[ωB97M-V//ωB97X-D3(BJ)] gas-phase dissociative ionization e⁻ + Mg(OH)(acac) → Mg(acac)⁺ + OH + 2 e⁻, acac: acetylacetonato (remark: not checked against measurements): thermochemical threshold energy at 0 K = 10.79 eV
[ωB97M-V//ωB97X-D3(BJ)] Cl⁺ fragment ion production via e⁻ + TeCl(NiPr2) → Te(NiPr2) + Cl⁺ + 2e⁻ in the gas phase (remark: not checked against measurements): thermochemical threshold energy at 0 K = 15.73 eV
[ωB97M-V//ωB97X-D3(BJ)] gas-phase dissociative electron attachment e⁻ + IrCp(CO)(NCMe) → IrCp(NCMe)⁻ + CO, NCMe: acetonitrile (remark: not checked against measurements; far from the other functionals): thermochemical threshold energy at 0 K = 0.96 eV
[CCSD(T)//ωB97X-D3(BJ)] gas-phase dissociative ionization e⁻ + HNsBu2 → NsBu2⁺ (rearranged) + H + 2 e⁻, parent molecule: di-sec-butylamine: thermochemical threshold energy at 0 K = 8.51 eV
[B2GP-PLYP-D3(BJ)//ωB97X-D3(BJ)] gas-phase DEA channel Pt(CO)3(py) + e⁻ → Pt(CO)3⁻ + py, py: pyridine (remark: not checked against measurements): thermochemical threshold energy at 0 K = -0.87 eV
[r2SCAN-D4//ωB97X-D3(BJ)] gas-phase dissociative ionization e⁻ + Ge(Me-amd)2 → Ge(Me-amd)⁺ + Me-amd + 2 e⁻, Me-amd: N,N'-dimethylacetamidinato (remark: not checked against measurements): thermochemical threshold energy at 0 K = 8.72 eV
[B2GP-PLYP-D3(BJ)//ωB97X-D3(BJ)] gas-phase dissociative ionization e⁻ + Ti(vinyl)(NMe2)3 → Ti(vinyl)(NMe2)2 + NMe2⁺ (rearranged) + 2 e⁻ (remark: not checked against measurements): thermochemical threshold energy at 0 K = 9.44 eV
[PBE0-D3(BJ)//ωB97X-D3(BJ)] gas-phase dissociative electron attachment e⁻ + Co(CO)2(NO)(SMe2) → Co(CO)2(NO)⁻ + Me2S (remark: not checked against measurements): thermochemical threshold energy at 0 K = -0.60 eV